DFT results

DFT-r2SCAN gives tetragonal Nb3Cu2 [I4/mmm, no. 139] a density of states within about 0.2 eV of the Fermi level of 0.592 states/eV per atom. DFT-PBEsol gives orthorhombic TaIrAu [Imm2, no. 44] a density of states within about 0.2 eV of the Fermi level of 0.473 states/eV per atom, a mean Fermi velocity of 5.052 10⁵ m/s, a shear modulus (Hill average) of 105.6 GPa, a Young's modulus (Hill average) of 278.9 GPa, a Drude plasma energy (mean over directions) of 4.726 eV and a resistivity times mean free path, ρλ (mean over directions) of 12.64 10⁻¹⁶ Ω m². DFT-r2SCAN gives monoclinic ordered Mg0.75Zn0.25O [C2/m, no. 12] a volume of 9 Å³ per atom. EAM (force field) predicts that tetragonal Ti5Ag3 [P-4m2, no. 115] has an elastic constant C11 of 199.6 GPa, an elastic constant C12 of 63.20 GPa, an elastic constant C13 of 61.87 GPa, an elastic constant C33 of 194.3 GPa and an elastic constant C44 of -0.60 GPa. DFT-PBEsol gives tetragonal Ga3BP4 [P-4m2, no. 115] a bulk modulus of 99 GPa. DFT-r2SCAN gives trigonal CdBeSSe [P3m1, no. 156] a mean electron effective mass of 0.24 electron masses. DFT (LDA) predicts that tetragonal Ag2CuSiS4 [I-4, no. 82] has a formation energy of -0.4 eV per atom. rev-vdW-DF2 gives monoclinic Y4GaPS2 [P2/m, no. 10] a density of states within about 0.2 eV of the Fermi level of 0.277 states/eV per atom.